{"formula": "C₃₂H₂₂Cl₂N₂O₄Pd", "sg": "P1̄, No. 2", "xc": "r2SCAN+rVV10", "average Bader volume per N atom [Å3]": 11.3, "average Bader volume per H atom [Å3]": 5.9, "average Bader volume per Pd atom [Å3]": 16.2, "average Bader volume per C atom [Å3]": 10.2, "average Bader volume per O atom [Å3]": 16.6, "average Bader volume per Cl atom [Å3]": 31.8}
{"formula": "calcium cobalt tungsten oxide (Ca₂CoWO₆)", "sg": "C2/m, No. 12", "xc": "r2SCAN+U", "average Bader volume per Ca atom [Å3]": 11.8, "average Bader volume per Co atom [Å3]": 8.8, "average Bader volume per W atom [Å3]": 8.3, "average Bader volume per O atom [Å3]": 12.8}
{"formula": "ZrH₂I₆", "sg": "C2/c, No. 15", "xc": "r2SCAN+rVV10", "average Bader volume per Zr atom [Å3]": 14.5, "average Bader volume per H atom [Å3]": 7.4, "average Bader volume per I atom [Å3]": 47.7}
{"formula": "Cs₂TlHCl₆", "sg": "I4mm, No. 107", "xc": "r2SCAN+rVV10", "average Bader volume per Cs atom [Å3]": 37.8, "average Bader volume per Tl atom [Å3]": 18.6, "average Bader volume per H atom [Å3]": 4.0, "average Bader volume per Cl atom [Å3]": 31.8}
{"formula": "La3Rh4Zn4", "sg": "Immm", "xc": "r2SCAN", "average Bader volume per La atom [Å3]": 20.9, "average Bader volume per Rh atom [Å3]": 22.7, "average Bader volume per Zn atom [Å3]": 15.2}
{"formula": "vanadium molybdenum nitride (VMoN₂)", "sg": "P6₃/mmc, No. 194", "xc": "r2SCAN", "average Bader volume per V atom [Å3]": 8.2, "average Bader volume per Mo atom [Å3]": 10.6, "average Bader volume per N atom [Å3]": 9.6}
{"formula": "intermetallic DyCu₄Ag", "sg": "F4̄3m, No. 216", "xc": "r2SCAN", "average Bader volume per Dy atom [Å3]": 15.2, "average Bader volume per Cu atom [Å3]": 13.6, "average Bader volume per Ag atom [Å3]": 18.8}
{"formula": "Sr3Mg4Sn4", "sg": "Immm", "xc": "r2SCAN", "average Bader volume per Sr atom [Å3]": 21.4, "average Bader volume per Mg atom [Å3]": 8.8, "average Bader volume per Sn atom [Å3]": 53.2}
{"formula": "Tl₃VSb₃Se₈", "sg": "R3̄m, No. 166", "xc": "r2SCAN+rVV10", "average Bader volume per Tl atom [Å3]": 30.0, "average Bader volume per V atom [Å3]": 11.2, "average Bader volume per Sb atom [Å3]": 21.6, "average Bader volume per Se atom [Å3]": 30.8}
{"formula": "yttrium iridium boride (YIr₃B₂)", "sg": "P6/mmm, No. 191", "xc": "r2SCAN", "average Bader volume per Y atom [Å3]": 13.6, "average Bader volume per Ir atom [Å3]": 17.5, "average Bader volume per B atom [Å3]": 7.0}
{"formula": "LaNiPdAl", "sg": "R3m", "xc": "r2SCAN", "average Bader volume per La atom [Å3]": 22.8, "average Bader volume per Ni atom [Å3]": 20.3, "average Bader volume per Pd atom [Å3]": 25.1, "average Bader volume per Al atom [Å3]": 10.7}
{"formula": "C₇H₄O₂ClF", "sg": "P1̄, No. 2", "xc": "r2SCAN+rVV10", "average Bader volume per C atom [Å3]": 9.1, "average Bader volume per H atom [Å3]": 4.6, "average Bader volume per O atom [Å3]": 16.2, "average Bader volume per Cl atom [Å3]": 27.9, "average Bader volume per F atom [Å3]": 15.4}